DFT results

According to transition-state theory on PBEsol with r2SCAN+rVV10's prefactor, a lone Mo adatom on stepped Mg(0001) at the B step (triangular microfacet) (remark: the same calculation in r2SCAN+rVV10 missed its lab check on barriers; the adatom is metastable, as it's lower once it enters or rearranges the surface; functionals disagree on its spin; only a scale, as the barrier is under 3 kT) has a periphery-diffusion hopping rate per path along the foot of the step at 400 °C of 9.7e+10 s⁻¹.
According to r²SCAN, an ordered alloy with Nb on 1 of 16 Ru sites in Ru in P63/mmc (neutral Ru15Nb cell of symmetry P-6m2, in tension along [0001], other stresses relaxed) has an ε$_{trans}$ along [2$\bar{1}$$\bar{1}$0] at ε$_{axial}$ = +11.1% of -2.0 %, an ε$_{trans}$ along [2$\bar{1}$$\bar{1}$0] at ε$_{axial}$ = +12.5% of -2.3 % and an ε$_{trans}$ along [2$\bar{1}$$\bar{1}$0] at ε$_{axial}$ = +15% of -2.8 %.
According to r²SCAN, an O atom (bonded to 1 Ga and 2 Zn; 3.20 Å from the defect) at an O vacancy with one H 4.0 Å away (charge -1; as H on metal; the missing O was bonded to 1 Ga and 2 Zn; the metals nearest to the vacant site are Zn at 1.4 Å, Zn at 1.7 Å, Ga at 2.1 Å, Ga at 3.1 Å and Zn at 3.2 Å) in amorphous gallium-zinc oxide (1:2 Ga:Zn) (remark: such values missed their lab check; a learned potential made the glass; metals trap two of the electrons, and in HSE06 such forms are almost never as stable as charge +1) has a ¹⁷O quadrupolar coupling constant C_Q of 6.41 MHz and a η (EFG) of 0.38.
At the harmonic transition-state theory on optB88-vdW//rev-vdW-DF2 level, the reaction Si$_{3}$H$_{8}$* → SiH$_{3}$SiHSiH$_{3}$* + H* on Co/Si-terminated CoSi(100) precovered with 1.9 (EtCp) per nm² (supercell area of 1.56 nm²) (remark: the same calculation in rev-vdW-DF2 missed its lab check on clean surfaces' barriers; the barrier may be too high, as the path starts above the reactants' lowest state) shows a log₁₀(k_−1/s⁻¹), reverse step, per site with θ = 1 for each reacting adsorbate, T = 300 °C of 4.9 and a log₁₀ of the reaction probability per gas-surface collision at 300 °C, without blocking by the layer of 0.0.
At the r²SCAN level, wurtzite AlN with B on 4.17% of the cation sites and La on 4.17% of the cation sites (stress-free, one quasi-random Al44B2La2N48 cell, lowest unconstrained path found for polarization reversal in 48 formula units) (remark: not checked against measurements) shows an energy barrier to polarisation reversal, ΔE$_{b}$ of 68.5 meV per formula unit.
At the PW6B95-D3(BJ)//ωB97X-D3(BJ) level, the product complex of the gas-phase protolysis YCl3 + HI → YCl2I + HCl (singlet) (remark: not checked against measurements) shows a H − H(separated reactants) at 298 K of -53.5 kJ/mol.
At the PBEsol ΔSCF on HSE06 geometries level, a Si atom (bonded to 4 C at 1.87 to 1.95 Å; 3.0 Å from the defect's centre; 3.8 Å into the 4H-SiC from the interface) at a Si vacancy (charge -1; spin moment 1 μB; 2.2 Å into the 4H-SiC from the interface) in a stack of SiO$_{2}$ film on (11$\bar{2}$0)-oriented 4H-SiC (remark: atoms' shifts narrowly missed their lab check; one small model of the interface; includes a wider rearrangement of the stack; atoms move off their sites; the frozen core made Si's shifts 12% too large in test molecules) shows a ΔE$_{init}$(Si 2p) relative to the mean binding energy inside defect-free 4H-SiC of -0.31 eV and a core-hole relaxation contribution to the Si 2p chemical shift vs. the defect-free 4H-SiC interior average of 0.00 eV.
According to r²SCAN, P trapped at a vacancy in Al in Fm-3m (P next to 12 Al) (remark: rough, from a coarse k-mesh) has an Ω$_{rel}$ of -3.6 Å³.
At the rev-vdW-DF2//r2SCAN+rVV10 level, the reaction Hf* + 4 F* + 4 CH3COOH(g) → Hf vacancy + Hf(CH3COO)4(g) + 4 HF(g) at a top Hf atom (originally bonded to 6 F) on (100)-oriented HfF$_{4}$ surface (1.52 nm² supercell) (remark: r2SCAN+rVV10 missed its lab check on which materials etch) shows an energy of the overall reaction per atom removed of 3.24 eV.
According to r2SCAN+rVV10, the ligand transfer Cl* + Zn(C2H5)2 → C2H5* + ZnCl(C2H5), which hands C2H5 to a top Mg atom (originally bonded to 5 Cl) on (10$\bar{1}$4)-oriented MgCl$_{2}$ surface (1.56 nm² supercell) has a ΔZPE of adsorption before reaction of 0 eV.
At the r2SCAN+rVV10//rev-vdW-DF2 level, AlH2(iPr-amd) adsorbed on Al-terminated NiAl(100) (iPr-amd: N,N'-diisopropylacetamidinate) (remark: the same calculation in rev-vdW-DF2 missed its lab check; some starts fell apart, so it may be short-lived) shows an adsorption energy, with more negative values meaning stronger binding of -3.36 eV and a formation energy relative to Al(s), CH$_{4}$(g), NH$_{3}$(g) and H$_{2}$(g) of 3.81 eV.
According to r2SCAN+rVV10//rev-vdW-DF2, (CH3)2NNH2* on N(CH3)2-precovered Mo(110), 4.5 N(CH3)2 nm⁻² (lateral cell area: 1.12 nm²) (remark: the same calculation in rev-vdW-DF2 missed its lab check on clean surfaces; the layer rearranges into a higher form than its reference, and a lower one may exist) has an adsorption energy, with more negative values meaning stronger binding of -0.59 eV and a weakening of adsorption relative to the clean surface (positive if weaker) of 1.39 eV.